Computed values

With ωB97M-V//ωB97X-D3(BJ), we obtain for Si(CF3)⁻(g) → Si⁻(g) + CF3(g) (remark: not checked against measurements) a dissociation energy at 0 K of 3.41 eV.
With ωB97M-V//ωB97X-D3(BJ), we obtain for loss of I⁻ from gaseous SiBr2I⁻ to give SiBr2 (remark: not checked against measurements) a dissociation energy at 0 K of 1.58 eV.